DFT results

Compound; Space group; Case; Theory; Remark; Result
Mn2Co; I41/amd; -; MACE-MPA-0 (machine-learned potential); not the ground state; volume 10.8 Å³/atom
La2Pt3NiIn2; #156; neutral nickel antisite on the platinum site (next to 3 In, 4 La, 1 Ni and 3 Pt), 32-atom cell, from the pure elements; PET-OMat-S (machine-learned potential); -; formation energy 1.18 eV
VIrGa; P-62m; (10-10) surface, 18.6 Å film; HSE06; -; theoretical band gap 0.00 eV
CuZn8; I4/mmm; -; HSE12s; -; theoretical band gap 0.00 eV